Compound, Symmetry, System, Theory, Remark, Result
amorphous SiO2 with 4.1 OH groups/nm², -, "Cl atom (bonded to Mo; accepting 2 H bonds from O; one of 5 alike) of intact adsorbed MoCl5, coverage 0.69 × 10¹⁴ cm⁻²", r2SCAN ΔSCF on r2SCAN+rVV10 geometries, "its lab check passed, but had no case like this; one small patch, and a learned potential made the glass; the surface is metastable, as it has a lower form", "core-level Cl 2p3/2 binding energy (from the vacuum level of the adsorbate-free surface, calibrated to one measured line) 204.90 eV"
amorphous In-Ga oxide (In:Ga = 1:5), -, "O atom (of a hydroxyl; neighbours Ga at 2.07 Å (which has 5 O), In at 2.24 Å (6 O), In at 2.26 Å (6 O); H at 0.978 Å; 0.98 Å from the defect) at interstitial H (charge +1; as a hydroxyl; nearest metals In at 2.4 Å, Ga at 2.5 Å, In at 2.6 Å, Ga at 3.0 Å and Ga at 3.4 Å)", r2SCAN with half a core hole, such values missed their lab check; a learned potential made the glass, shift of the onset of the O K-edge absorption (relative to the same atom without the defect) 1.87 eV; shift of the centroid of the O K-edge absorption (relative to the same atom without the defect) 1.19 eV
TiAl3, I4/mmm, "vacancy-mediated migration of Re, starting from Re_Al + V_Al, lowest-energy pair with Re moved to the Ti site", RPBE on r2SCAN geometries, the same calculation in r2SCAN missed its lab check, activation energy of diffusion at a fixed vacancy concentration 0.86 eV
gaseous Nb(NtBu)H2, -, name: (tert-butylimido)dihydridoniobium, binary-encounter-Bethe (BEB) theory on G0W0 levels//ωB97X-D3(BJ), not checked against measurements, total electron-impact ionization cross section at 8 eV 0.0893 Å²; total electron-impact ionization cross section at 10 eV 0.440 Å²; total electron-impact ionization cross section at 12 eV 1.63 Å²; total electron-impact ionization cross section at 15 eV 4.31 Å²; total electron-impact ionization cross section at 20 eV 9.19 Å²; total electron-impact ionization cross section at 30 eV 15.5 Å²
migration of N atoms through the bulk molybdenum lattice, -, -, DFT-PBEsol, the same calculation in r2SCAN missed its lab check, energy of the substitutional N above the most stable state of N there 0.96 eV; energy of the interstitial N above the most stable state of N there 0.00 eV
(111) face of bare iridium, -, "ordered monolayer of the thiol C12H23F3S (R-SH → RS* + ½ H2, R = 12,12,12-trifluorododecyl), 4.49 molecules/nm², 2 per cell", rev-vdW-DF2, this kind of calculation missed its lab check; such changes were mostly too negative, change in work function on coating -0.29 eV
otherwise H-saturated Ge(001)(2×1), -, "reaction GeCl4(g) → GeCl3* + Cl* (dissociative adsorption; GeCl3 goes to the Sn atom and Cl to the Ge atom) at neighbouring atoms of two dimers in one row (bare Ge and bare Sn), surface cell area 2.56 nm²", HSE06-D3(BJ)//r2SCAN+rVV10, not checked against measurements, adsorption energy before reaction (negative if bound) -0.67 eV; reaction energy (from the separated reactants to the product) -2.64 eV
rock-salt MgO with 2 Sc for Mg and 1 Mg vacancy in 16 formula units, -, "lowest arrangement found, stress-free, space group Fmm2, pseudocubic axes a ≤ b ≤ c", DFT-PBEsol, the same calculation in PBEsol on the r2SCAN+rVV10 structure missed its lab check, optical permittivity along a 3.43; optical permittivity along b 3.43; optical permittivity along c 3.43
reaction of SiF2(NH2)2 with NH3 to form SiF(NH2)3 and HF in the gas phase, -, -, PBE0-D3(BJ)//ωB97X-D3(BJ), the same calculation in ωB97M-V missed its lab check on activation energies; the saddle lies below the separated products, "activation enthalpy at 298 K (from separated reactants, singlet path) 68.9 kJ/mol"
SiH3Cl surface species on the mixed Ni–Si termination of NiSi(111) with cyclopentadienyl (Cp) preadsorbed at an areal density of 1.9 nm⁻², -, 1.54 nm² surface supercell, r2SCAN+rVV10//rev-vdW-DF2, the same calculation in rev-vdW-DF2 missed its lab check on clean surfaces; an adsorbed state may be short-lived, adsorption energy (negative if bound) -0.63 eV
Cu3Al, Pmmn, "isolated [001] nanowire with a diameter of 0.49 nm, made, 7 atoms per axial period (Al2Cu5), setting with b longer than a", PBEsol on rescaled r2SCAN geometries, "not checked against measurements; partly reconstructed from the ideal cut; run without spin, though it may be magnetic", "excess energy over the bulk crystal (0 K, surplus atoms referred to Al metal) 1.239 eV/atom; excess energy per nominal surface area (0 K, surplus atoms referred to Al metal) 2.03 J/m²"
the reaction Cu(hfac)(vtms)* → Cu(vtms)* + hfac* on Al-terminated θ-CuAl2(001) precovered with 5.5 C2H5 per nm², -, "1.83 nm² cell, hfac: hexafluoroacetylacetonate, vtms: vinyltrimethylsilane, SiC5H12", optB88-vdW//rev-vdW-DF2, "the same calculation in rev-vdW-DF2 missed its lab check on clean surfaces' barriers; the surface itself rearranges; the layer rearranges into a higher form than its reference, and a lower one may exist; any barrier to entering the layer is left out; no saddle was found on the path", energy of the proposed path's top relative to the gas-phase reactant -0.04 eV
Si vacancy with added H near the interface of HfO2/SiO2 on Si(001), -, "3.0 Å deep in Si, interface 1, top SiO2/Si(001) interface", DFT-HSE06, one site in one model, "net spin moment (charge state +1) 0.00 μB; length of the H atom's shortest bond, to Si (charge state +1) 1.487 Å; intrinsic atomic orbital (IAO) charge of the H atom (charge state +1) -0.09 e"
Pmc21 MgZnO2 doped with 1.3×10^21 cm^-3 Ta on Mg sites (6.25% substitution), -, "ordered alloy, periodic array of neutral dopants, at the undoped r2SCAN lattice, site symmetry 1, no spin-orbit coupling", DFT-r2SCAN, "not checked against measurements; another form is close in energy, and other methods may prefer it", Fermi level above the conduction band edge (undoped host with as many electrons in jellium) 1.101 eV
the aqueous oxidation of the Si-Si bond of SiH(OSiH3)2-SiH3 (a cluster model of silicon's native oxide) by ClO⁻, -, "3 further explicit waters, etchant at 1 mol/L, multistep oxidation", PBE0-D3(BJ)/SMD//B3LYP-D4, "this method missed its lab check; only the oxidant's O transfer was searched, and its Cl transfer may be much faster", "Gibbs energy barrier at 25 °C (largest rise from the reactants or any minimum reached first) 40.4 kJ/mol; log10 of the Eyring rate per bond in s⁻¹ (25 °C, 1 mol/L of etchant) 5.7"
O-site vacancy in 5:1 In:Sc amorphous oxide (cation atomic ratio), -, "mean over sites, Fermi level at the conduction band minimum, against ½O2", HISS, a learned potential made the glass; not checked against measurements; at some sites another trap is over 1 eV lower, formation energy (charge 0) 4.08 eV